DFT results

Calculations on an isolated sheet of MgSnSi2O6 in R3, no. 146 (3 layers thick) with HSEsol (remark: doubtful) yield an electron affinity of 0.61 eV. Calculations on Ca2Ta2O7 (110) in C2/m, no. 12 (thickness t = 5.4 Å) with HSE12+SOC yield an electron affinity of 2.29 eV. Calculations on BaCoF6 (11-20) in R-3m, no. 166 (thickness t = 3.6 Å) with r²SCAN+rVV10 yield an electron affinity of 7.48 eV. Calculations on an isolated sheet of CrPO5 with HSE12s yield an electron affinity of 5.40 eV. With DFT (PBEsol), we obtain for HgIn4P4S (11-20) in R3m, no. 160 (thickness t = 4.2 Å) an electron affinity of 3.71 eV. With DFT (PBEsol), we obtain for the (100) surface of MgCd2SSe2 in Imm2 (12.6 Å film) an electron affinity of 4.27 eV. Calculations on a thin (100)-oriented layer of CaMgSb2 (film thickness ca. 9 Å, Miller indices {100} referred to the underlying tetragonal lattice) with optPBE-vdW yield an electron affinity of 3.81 eV. With r2SCAN meta-GGA, we obtain for the (101) surface of MgS in P42/mnm (10.5 Å film) an electron affinity of 2.80 eV. With HSE06 hybrid DFT, we obtain for a neutral Ga vacancy defect (site 4 of 5) in a sheet of InGa5TeSe5 (cell size N_atoms = 36) (remark: doubtful) an electron affinity of 5.44 eV. With r2SCAN meta-GGA, we obtain for MgPb2SnSe4 (010) in C2/m, no. 12 (thickness t = 4.2 Å) an electron affinity of 2.94 eV. Calculations on ordered Mg0.4Cd0.6Te (100) in C2, no. 5 (thickness t = 5.1 Å) with HSE06 hybrid DFT yield an electron affinity of 3.81 eV. Calculations on the (110) surface of Rb2TeSe2 in Cmc21 (6.3 Å film) with HSE06 hybrid DFT yield an electron affinity of 1.82 eV.